Calculated properties

Compound, Space group, System, Method, Remark, Result, measured
Pt3SnSeS7, P1, "P substitutional on S (P_S) (site 2 of 7), 1/28 substitution", HSE06+D3(BJ), -, theoretical largest energy gap near the Fermi level 0.860 eV; theoretical electronic gap between occupied and empty levels 0.000 eV, -
KMnCl3, P-1, "neutral Cl vacancy (site 1 of 3), 30-atom cell", LDA, "doubtful: the moment doesn't fit the electron count, so bands are partly filled on this k-mesh", theoretical largest energy gap near the Fermi level 1.909 eV; theoretical electronic gap between occupied and empty levels 0.034 eV, -
YIr2Si2, Cmme, "Ta substitutional on Y (Ta_Y), 1/6 substitution", PBEsol, -, substitution energy E_sub 2.95 eV, -
Ag2Sn, -, "(100) film, ~7 Å thick, outermost Sn replaced by Zr", PBEsol, doubtful, mean density of states in a window of roughly ±0.2 eV centred on E_F 0.790 states/eV per atom, -
Zr3B4 (010), Immm, 8.8 Å thick layer, r2SCAN, -, mean density of states in a window of roughly ±0.2 eV centred on E_F 0.456 states/eV per atom, -
FeCo2Ga, Fm-3m, "(110) surface, 8.0 Å film", PBEsol, doubtful, degree of spin polarisation around E_F -25.87 %, -
LiBH4, Ama2, "Ge substitutional on B (Ge_B), 1/8 substitution", TASK, -, total spin magnetic moment of the cell 1 μ_B; maximum atom-resolved spin moment 0.162 μ_B, -
Au2Ag6Sb (010), Immm, 8.7 Å thick layer, HSE06, doubtful: it includes the strain energy of another functional's geometry, specific surface energy 0.80 J m⁻², -
RbNbI4Cl2, P-1, -, PBEsol, -, formation enthalpy -1.11 eV per atom, -
Ir5Rh4, I4/mmm, -, PBEsol, without LO-TO splitting, highest-frequency Γ mode without LO–TO splitting 225 cm⁻¹, -
HfS3, P21/m, "Zn substitutional on Hf (Zn_Hf), 1/12 substitution", OFR2, -, theoretical largest energy gap near the Fermi level 0.802 eV; theoretical electronic gap between occupied and empty levels 0.165 eV, "undoped HfS3 (ZrSe3 type, P21/m): optical gap = 2.8 eV (optical absorption)"
SbSeCl, P63mc, "Te substitutional on Se (Te_Se), 1/18 substitution", rVV10, -, substitution energy E_sub 0.23 eV, -
Ca5CoO6, C2/m, -, GW (G₀W₀@r2SCAN), -, theoretical largest energy gap near the Fermi level 3.824 eV; theoretical electronic gap between occupied and empty levels 3.824 eV, -
Sc3AsTe3, P21/m, "(010) surface, 9.9 Å film", HSE06, doubtful: this k-mesh is coarse for a metal, electron affinity χ 4.81 eV, -
Mg2LaZn2, I4/mmm, -, HSE06, -, theoretical bandgap energy 0.00 eV, -
S, P3221, "Pb substituting for S, 1 in 54", r2SCAN+rVV10, -, substitution energy E_sub -0.40 eV, -
Mg2Y2Cu, Ibam, -, PET-OMat-S (machine-learned potential), without LO-TO splitting, highest-frequency Γ mode without LO–TO splitting 249 cm⁻¹, -
V2Ti2O7, C2/m, "Fe substitutional on Ti (Fe_Ti), 1/6 substitution", r2SCAN+rVV10, -, total spin magnetic moment of the cell 16 μ_B; maximum atom-resolved spin moment 3.767 μ_B, -
Sc2Ag3Ga2, C2/m, "Zn substitutional on Ga (Zn_Ga), 1/8 substitution", PBEsol, -, mean density of states in a window of roughly ±0.4 eV centred on E_F 0.563 states/eV per atom, -
LaRh6Ge3As, P-6m2, "Zn substituting for Ge, 1 in 9", r2SCAN+SOC, doubtful: it includes the strain energy of another functional's geometry, substitution energy E_sub 0.91 eV, -
NpH3, P-3m1, "neutral H vacancy (V_H) (site 1 of 3), 48-atom supercell", PBEsol, -, mean density of states in a window of roughly ±0.4 eV centred on E_F 1.099 states/eV per atom; total spin magnetic moment of the cell 0.000 μ_B; maximum atom-resolved spin moment 2.796 μ_B, -
TaRh2Al, -, "(110) film, approximately 10 Å thick", HISS, -, work function φ 4.69 eV, -
Ag2SnTiS4, Pmn21, -, HSE06, -, formation enthalpy -0.67 eV per atom, -
Au3Al2, Pnma, -, PBEsol, -, formation enthalpy -0.37 eV per atom, -